Pt5Sn2 [P4/mmm, No. 123], (112) facet
functional: RPBE
energy of adsorption of CO (GGA-RPBE): -1.71 eV

SrRh2Ga3 [Cmcm, No. 63], (001) facet
functional: RPBE
energy of adsorption of CO (GGA-RPBE): -2.11 eV

ScZr4N4 [I4/m, No. 87]
functional: RPBE
energy of adsorption of CO (GGA-RPBE): -3.147 eV

LiIrAl2 [Fm-3m, No. 225], (111) facet
functional: RPBE
energy of adsorption of CO (GGA-RPBE): -0.953 eV

CrFe3As4 [Pm, No. 6], (101) facet
functional: RPBE
energy of adsorption of CO (GGA-RPBE): -1.03 eV

NiGe2 [Cmce, No. 64]
functional: RPBE
energy of adsorption of CO (GGA-RPBE): -1.03 eV
energy of adsorption of COOH (GGA-RPBE): -0.17 eV
ΔE_CO* − ΔE_COOH* calculated with RPBE: -0.86 eV

In2BiTe [P-3m1, No. 164], (0001) facet
functional: RPBE
energy of adsorption of CO (GGA-RPBE): -0.01 eV

KPbBi [Imm2, No. 44], (101) facet
functional: RPBE
remark: relaxed again to a volume 12% larger than its try's
energy of adsorption of CO (GGA-RPBE): -0.13 eV
energy of adsorption of COOH (GGA-RPBE): -0.10 eV
ΔE_CO* − ΔE_COOH* calculated with RPBE: -0.03 eV

Pt4Si [Cmmm, No. 65], (010) facet, slab: large
functional: RPBE
energy of adsorption of CO (GGA-RPBE): -1.275 eV

Zr4CuAl [P4/mmm], (103) surface
functional: RPBE
energy of adsorption of CO (GGA-RPBE): -2.92 eV

Hf2ZrC2 [C2/m], slab: large
functional: RPBE
energy of adsorption of CO (GGA-RPBE): -3.275 eV

BiTe [P-3m1, No. 164], (0001) facet
functional: RPBE
energy of adsorption of CO (GGA-RPBE): 0.00 eV
energy of adsorption of COOH (GGA-RPBE): 1.27 eV
ΔE_CO* − ΔE_COOH* calculated with RPBE: -1.28 eV

YPd2P2 [I4/mmm], (112) surface, slab: large
functional: RPBE
energy of adsorption of CO (GGA-RPBE): -0.78 eV

VPt2Be [P4/mmm, No. 123], (001) facet
functional: RPBE
energy of adsorption of CO (GGA-RPBE): -0.754 eV

PtAu2Sn4 [C2/m, No. 12], (20-1) facet
functional: RPBE
remark: relaxed again to a volume 8% larger than its try's
energy of adsorption of CO (GGA-RPBE): -0.01 eV
energy of adsorption of COOH (GGA-RPBE): -0.10 eV
ΔE_CO* − ΔE_COOH* calculated with RPBE: 0.08 eV

Mo2Si [I4/mcm]
functional: RPBE
remark: −1.84 eV and −2.12 eV on other faces
energy of adsorption of CO (GGA-RPBE): -1.86 eV